DFT results

- H$_3$Si-OSiF$_3$ (g): CCSD(T) at the basis limit D(Si–O) 5.968 eV, energy change on reaction with one fluorine atom -0.563 eV, reaction energy ΔE$_r$ with CF• -1.009 eV